First-principles data

Calculations on a neutral vacant Mn site (Va_Mn) (site 2 of 2) in Cr2MnO4 (#216) (supercell of 28 atoms) with DFT-PBEsol yield a total magnetization of the cell of 27 μ_B and a largest atomic spin magnetic moment of 3.755 μ_B.

With PBE+D3, we obtain for neutral antisite Cd on the In sublattice (Cd_In) in spinel CdIn2O4 (#227) (supercell of 28 atoms) (remark: doubtful: a missing or small moment may come from starting with too little spin, or none) a calculated max. energy gap near EF of 0.834 eV.

Calculations on the (0 1 0) Fe3Ni surface (#65) (film thickness 7.8 Å) with optB86b-vdW (remark: doubtful: it includes the strain energy of another functional's geometry) yield an E_surf of 2.63 J/m².

Calculations on the (010) surface of NiCuAl2 (Cm) (5.8 Å film) with DFT-PBE yield an E_surf of 1.70 J/m².